Calculated properties

1. Ru(0001), with a quarter layer of O in hcp hollows (2×2), C atom (bonded to 3 H and C) of intact adsorbed Pt(MeCp)Me3, coverage 0.99 per nm²: r2SCAN ΔSCF on r2SCAN+rVV10 geometries (remark: not checked against measurements; partly dissociated, with a bond stretched by over 18%) core-level C 1s binding-energy shift (relative to C bonded to 3 H and C in gaseous Pt(MeCp)Me3, after adding the adsorbate-free surface's work function) -0.66 eV, initial-state part of the C 1s shift (relative to C bonded to 3 H and C in gaseous Pt(MeCp)Me3, after adding the adsorbate-free surface's work function) 0.82 eV, final-state (screening) part of the C 1s shift (relative to C bonded to 3 H and C in gaseous Pt(MeCp)Me3, after adding the adsorbate-free surface's work function) -1.48 eV
2. clean Ir(111) surface, C atom (in C2H6In; bonded to 3 H and In; one of 2 alike) of the adsorbed product of the step InMe3 → InMe2* + Me*, coverage 0.98 per nm²: r2SCAN ΔSCF on r2SCAN+rVV10 geometries (remark: not checked against measurements; the product may have lower forms) C 1s core-electron binding energy shift (ΔCEBE) from C attached to 3 H and one In in gaseous Me3In, with the substrate's pre-adsorption work function φ added -1.20 eV, initial-state part of the C 1s shift (relative to C bonded to 3 H and In in gaseous InMe3, after adding the adsorbate-free surface's work function) 1.13 eV, final-state (screening) part of the C 1s shift (relative to C bonded to 3 H and In in gaseous InMe3, after adding the adsorbate-free surface's work function) -2.33 eV
3. α-cristobalite SiO2(101) slab with single (Q3) silanols at a coverage of 4.9 nm⁻², C atom (in C6H20HfN3O3Zr; bonded to 3 H and N; one of 6 alike) of the adsorbed product of the step Hf-O-H* + Zr(NMe2)4 → Hf-O-Zr(NMe2)3* + HNMe2 (earlier: HfCl4 binds at O-H and loses Cl as HCl, then H2O replaces the grafted group's Cl with OH, releasing HCl (three times)), coverage 0.61 per nm²: r2SCAN ΔSCF on r2SCAN+rVV10 geometries (remark: not checked against measurements; the product may have lower forms) C 1s binding energy shift with respect to C bound to 3 H and one N in gas-phase TDMAZr -0.22 eV, initial-state contribution to the C 1s core-level shift relative to C bonded to 3 H and N in gas-phase Zr(NMe2)4 0.40 eV, final-state (screening) part of the C 1s shift (relative to C bonded to 3 H and N in gaseous Zr(NMe2)4) -0.62 eV
4. clean W(110) surface, C atom (in C8H22MoN4; bonded to 2 H and N, and to 3 W of the surface; one of 2 alike) of reacted Mo(NMe2)4 (split into C8H22MoN4 (on W) and 2 × H (on W)), coverage 0.88 per nm²: r2SCAN ΔSCF on r2SCAN+rVV10 geometries (remark: not checked against measurements; other products may be lower) core-level C 1s binding-energy shift (relative to C bonded to 3 H and N in gaseous Mo(NMe2)4, after adding the adsorbate-free surface's work function) -0.58 eV, initial-state part of the C 1s shift (relative to C bonded to 3 H and N in gaseous Mo(NMe2)4, after adding the adsorbate-free surface's work function) 2.59 eV, final-state (screening) part of the C 1s shift (relative to C bonded to 3 H and N in gaseous Mo(NMe2)4, after adding the adsorbate-free surface's work function) -3.17 eV